Calculated properties

rev-vdW-DF2 predicts that an adlayer of WCp on Si-terminated tetragonal WSi2(112) (A = 1.66 nm²) (remark: not checked against measurements; a forced packing, past saturation) has an average formation energy per adsorbate at a coverage of 4.8 nm⁻², relative to bulk W and gas-phase CH<sub>4</sub> and H<sub>2</sub> of 5.14 eV.